compound & space group & case & method & remark & vacuum work function [eV] \\
\hline
Al3PAsSb & C2221 & (100) surface, 8.7 Å film & DFT-LDA & - & 4.70 \\
Mg2LaPt2 & I4/mmm & (100) surface, 10.2 Å film & GGA-PBEsol & - & 3.57 \\
HfPdSi(001) slab & Pnma, No. 62 & slab thickness = 3.8 Å & HSE & doubtful & 3.39 \\
La2RhAl4Ge2 & I4/mmm & (100) surface, 8.5 Å film & HSE & - & 3.55 \\
Ga$_{2}$TeS & - & V$_{\mathrm{Ga}}^{0}$ defect (next to 1 Ga and 3 S) in a sheet, simulation box of 48 atoms & TM & doubtful & 5.06 \\
CoSn$_{4}$(110) slab & Ccce, No. 68 & slab thickness = 5.4 Å & HSEsol & - & 4.48 \\
Sc$_{3}$PdO & - & thin (100)-oriented layer, ~9 Å thick, indexed on the ordered crystal's axes & HSEsol+SOC & - & 2.94 \\
Zr$_{4}$N & - & thin (110)-oriented layer, about 11 Å thick, with titanium in place of the outermost zirconium & GGA-PBEsol & - & 3.25 \\
La$_{2}$GaTe(001) slab & Cmcm, No. 63 & slab thickness = 4.4 Å & r²SCAN & - & 2.48 \\
Ti2NbPd8 & C2/m & (100) surface, 13.2 Å film & HSE & - & 3.58 \\
Ba$_{3}$Ga$_{2}$Ge$_{2}$(010) slab & Immm, No. 71 & slab thickness = 5.0 Å & GGA-PBEsol & - & 2.21 \\
Ba4Au3 & R-3m & (10-11) surface, 9.4 Å film & r²SCAN & - & 2.47 \\
SrPd$_{2}$Al(010) slab & Pmmn, No. 59 & slab thickness = 13.7 Å & DFT-LDA & - & 3.95 \\
MoNi$_{2}$Zn(110) slab & P4/mmm, No. 123 & slab thickness = 5.6 Å & GGA-PBEsol & - & 4.63 \\
Sc$_{4}$C$_{2}$SbTe(11$\bar{2}$0) slab & P$\bar{6}$m2, No. 187 & slab thickness = 5.2 Å & r²SCAN & - & 3.79 \\
SrAg$_{2}$GeSi(100) slab & I4mm, No. 107 & slab thickness = 6.6 Å & r²SCAN & - & 3.82 \\
Hf$_{2}$IrSi$_{2}$(100) slab & Immm, No. 71 & slab thickness = 3.8 Å & r2SCAN+SOC & - & 4.40 \\
LaIrSn$_{3}$(100) slab & I4mm, No. 107 & slab thickness = 7.1 Å & optPBE-vdW & - & 4.23 \\
Hf$_{2}$InB$_{2}$(110) slab & Cmmm, No. 65 & slab thickness = 12.1 Å & HSE & - & 3.64 \\
SrAu$_{2}$Sn$_{2}$(100) slab & P4/nmm, No. 129 & slab thickness = 4.6 Å & rMS-RPBEl & - & 3.29 \\
NbPt$_{2}$ & - & thin (110)-oriented layer, around 10 Å in thickness & DFT-LDA & - & 4.88 \\
Ta$_{4}$W(100) slab & I4/m, No. 87 & slab thickness = 3.6 Å & r²SCAN & - & 4.06 \\
CaPb$_{2}$O$_{2}$Cl$_{2}$ & - & V$_{\mathrm{Cl}}^{0}$ defect in a sheet, simulation box of 35 atoms & DFT-LDA & doubtful & 3.92 \\
Fe$_{2}$Pt$_{2}$Ni$_{5}$ & - & thin (100)-oriented layer, ≈12-Å-thick layer with the outermost Ni substituted by Mn, indices in the ordered crystal's lattice basis & DFT-LDA & - & 5.10 \\
BaRh$_{2}$In(11$\bar{2}$0) slab & R$\bar{3}$m, No. 166 & slab thickness = 6.9 Å & r2SCAN+SOC & - & 3.34 \\
NbMo$_{2}$(110) slab & I4/mmm, No. 139 & slab thickness = 13.4 Å & DFT-LDA & - & 4.70 \\
Cs$_{2}$NbCl$_{4}$I$_{2}$(100) slab & I4/mmm, No. 139 & slab thickness = 15.4 Å & r²SCAN & - & 4.34 \\
Ta$_{3}$W$_{4}$(001) slab & I4/mmm, No. 139 & slab thickness = 11.3 Å & GGA-PBEsol & - & 4.19 \\
Zr$_{2}$Sn(100) slab & P4/nmm, No. 129 & slab thickness = 4.1 Å & r²SCAN & - & 3.73 \\
Sr$_{5}$Mg$_{4}$Zn(101) slab & P4/mmm, No. 123 & slab thickness = 4.0 Å & HSE & - & 2.87 \\
CaLa$_{4}$Te$_{5}$(110) slab & I4/mmm, No. 139 & slab thickness = 12.7 Å & HISS & - & 2.85 \\
ScHf$_{2}$N$_{3}$(10$\bar{1}$0) slab & P$\bar{3}$m1, No. 164 & slab thickness = 11.0 Å & r²SCAN & - & 4.17 \\